Simulation summary

When the O atom (of those within 4 Å) whose 1s level changes most at an O vacancy holding one H (charge -1; with two electrons trapped on metals) in amorphous In-Ga oxide (In:Ga = 2:1) is calculated with HSE06 ΔSCF on r2SCAN geometries (remark: not checked against measurements; a learned potential made the glass; most sites may ionize in a larger cell; some sites aren't minima in HSE06; some sites include a lasting rearrangement of the glass; most sites are probably less stable than at charge +1), the scatter (1σ) of the core-level O 1s binding-energy shift (over 23 sites) is 0.43 eV.